Computed values

Crystal & Symmetry & Case & Method & Remark & Result & expt. \\
\hline
Ti3SnS8 & - & Bi substituting for Ti in a sheet, 1 in 9 & r²SCAN+rVV10 & - & E$_{vac}$ − E$_{F}$ 6.66 eV & - \\
Cu-Al compound CuAl$_{3}$ & Pm-3m & (111) face, 9.0 Å thin film & DFT-LDA & - & E$_{vac}$ − E$_{F}$ 4.20 eV & - \\
manganese aluminum gallium carbide (Mn$_{6}$AlGaC$_{2}$) & Fm-3m & - & r2SCAN meta-GGA & doubtful & average volume per atom 12.5 Å³ per atom & - \\
half-Heusler HfPtGe (110) & - & 10.8 Å thin film & HSE06 hybrid DFT & - & theoretical smallest valence-to-conduction band gap at the same k-point 0.496 eV & - \\
HfO$_{2}$ (hafnium(IV) oxide) & - & thin (101)-oriented layer, t ≈ 9 Å, outermost O atoms replaced with Se & DFT (PBE) & - & E$_{vac}$ − E$_{CBM}$ 4.43 eV & - \\
W-Mo compound W$_{3}$Mo$_{2}$ & Fmmm & (010) face, 6.7 Å thin film & DFT (PBEsol) & - & average distance from each atom to its closest neighbor 2.663 angstrom; film thickness (nucleus to nucleus) 4.316 angstrom; shortest nearest-neighbor distance 2.655 angstrom & - \\
niobium vanadium sulfide (Nb$_{4}$VS$_{8}$) & P6$_{3}$/mmc & neutral vacancy on the Nb sublattice (v$_{\mathrm{Nb}}$) (site 2 of 2), periodic cell with 26 atoms & DFT (PBEsol) & - & average nearest-neighbor outward relaxation at the defect site 0.017 angstrom; largest displacement of a host atom 0.113 angstrom & - \\
VGe2Sb & R3m & - & DFT (PBEsol) & - & lattice constant a 3.632 angstrom; c lattice constant 20.10 angstrom; density 6.897 g/cm3; average distance from each atom to its closest neighbor 2.571 angstrom; shortest nearest-neighbor distance 2.519 angstrom & - \\
indium gallium arsenide (In$_{3}$GaAs$_{4}$) & P1 & neutral antisite As on the In sublattice (As$_{\mathrm{In}}$) (site 3 of 3), periodic cell with 32 atoms & DFT (PBEsol) & - & average nearest-neighbor outward relaxation at the defect site -0.028 angstrom; largest displacement of a host atom 0.074 angstrom & - \\
moncheite (platinum ditelluride) & - & - & r²SCAN+SOC & doubtful & Fermi velocity averaged over the Fermi surface 5.147 10⁵ m/s & - \\
rock-salt tantalum(IV) carbide (001) & - & 8.9 Å thin film & DFT (PBEsol) & doubtful: it includes the strain energy of another functional's geometry & surface energy 1.84 J/m² & TaC (phase not stated): mean surface energy 1.29 J/m² (1373 K) \\
manganese iron cobalt boride (Mn$_{3}$FeCo$_{4}$B$_{4}$) & Amm2 & - & PET-OMat-S (machine-learned potential) & - & Hill-averaged shear modulus G$_{H}$ 126.3 GPa; Young's modulus E in the Hill approximation 314.9 GPa; Γ-point frequency of the computational cell's topmost phonon branch 570.0 1/cm; ΔH$_{mix}$ relative to FeCoB (Fmmm) and MnCoB (Fmmm) 7.888 meV per atom; Poisson's ratio (Voigt–Reuss–Hill average) 0.247; v$_{L}$ (polycrystal) 6.920 km s⁻¹ & - \\